Simulation summary

PBEsol run on Sc3Au2Cu (P4/mmm), (101) surface, 12.6 Å film finished: N(E) within ~0.2 eV of EF = 0.698 states/eV per atom
r2SCAN run on Zr₆MoRh (I4/mmm, tetragonal), (100) surface, 7.0 Å thin film finished: specific surface energy = 1.66 J/m2
PBEsol+DMFT run on MnAl (Pm-3m), Re substituting for Mn, 1 in 16 finished: maximum dynamically screened moment of a d shell in the paramagnetic state = 2.610 Bohr magnetons, largest instantaneous d-electron local moment = 2.991 Bohr magnetons
PBEsol run on FePt₄Zn (P4/mmm, tetragonal), (110) surface, 3.9 Å thin film finished: WF = 5.34 eV
SOGGA run on Cs₂Li₃Br₅ (C2/m, monoclinic), (010) surface, 4.3 Å thin film finished: ionisation energy = 6.42 eV
HSE06 run on CdHg₃S₂Te₂ (R3m, rhombohedral), (112̄0) surface, 4.4 Å thin film finished: ionisation energy = 5.84 eV
PBEsol run on Pb2Sn2S3Se (R-3m), (10-10) surface, 6.0 Å film finished: WF = 4.32 eV
r2SCAN+SOC run on Zr₆InAl (Pm3̄, cubic), neutral Al-on-In antisite defect (Al_In), simulation box of 32 atoms finished: N(E) within ~0.4 eV of EF = 1.078 states/eV per atom
PET-OMat-S (machine-learned potential) run on BaVNiAsP (C2221) finished: bulk modulus = 64 GPa
MACE-MPA-0+D3(BJ) (machine-learned potential) run on Rb₄K₈SbAsBi₂ (Imm2, orthorhombic) finished: enthalpy of formation = -0.35 eV atom⁻¹
PET-OMAD-S (machine-learned potential) run on BaCaZn (P4/mmm, tetragonal), (110) surface, 5.5 Å thin film finished: specific surface energy = 0.34 J/m2
HSE06 run on CuCNS (P63mc), Bi substituting for Cu, 1 in 8 (remark: doubtful: it includes the strain energy of another functional's geometry) finished: substitution energy = 2.75 eV